{"formula": "AuSnAs", "sg": "P3m1", "xc": "DFT-PBEsol", "remark": "without LO-TO splitting", "highest Γ-point phonon frequency [cm⁻¹]": 136}
{"formula": "PdAu2Sn4", "sg": "R-3m", "case": "+1% [0001] uniaxial strain", "xc": "DFT-r2SCAN", "remark": "without LO-TO splitting", "highest Γ-point phonon frequency [cm⁻¹]": 165}